DFT results

- HfTiH3 (space group R3m): r²SCAN volume per atom 9.3 Å³/atom
- PSeCl (space group P21/c): an optimally tuned hybrid with spin-orbit coupling calculated VBM–CBM gap 3.55 eV
- Zr2Br3Cl3 (space group P-62m): HSE06 calculated minimum direct energy gap 1.12 eV
- Ta3WS8 (space group P63/mmc): r²SCAN width of the transparency window above the lowest plasmon 0.97 eV, spectral bandwidth of optical hyperbolicity 0.57 eV, CIELAB chroma C*_ab 9, L* 57, CIELAB a* -1, b* value -9